Simulation summary

Q: What does DFT (r2SCAN) give for an interstitial carbon atom in baddeleyite (O2Zr) (net spin moment: 1 μB for charge -1, 0 μB for charge -2, metastable defect configuration for charge -1) (remark: one charge is never the lowest (negative U); the host also self-traps holes; such energies were too low in their lab check)?
A: The vertical photoluminescence energy for hole capture at charge -2 is 1.51 eV and the Franck-Condon photoionization energy for hole release from charge -1 is 3.52 eV.